crystal & symmetry & theory & hydrostatic charge constant (dh) [pC/N] & minimum principal piezoelectric strain coefficient for a field along the polar axis [pC/N] & highest piezoelectric charge constant in shear [pC/N] & k²_max (thickness-shear mode) [%] \\
\hline
orthorhombic Er3GaS6 & Cmc2_1 & r2SCAN+rVV10 & 0.6 & -1.27 & 2.6 & 0.2 \\